Simulation summary

At the r2SCAN+rVV10 level, interstitial W in molybdenite (MoS2) (space group P6_3/mmc) shows a nearest-neighbour W–S distance, charge state +3 of 2.44 Å and a nearest-neighbour W–S distance, charge state -2 of 2.20 Å.

At the DD-RSH-CAM level, interstitial W in wurtzite CdS (space group P63mc) shows a nearest-neighbour W–S distance, charge state +3 of 2.56 Å and a nearest-neighbour W–S distance, charge state +1 of 2.33 Å.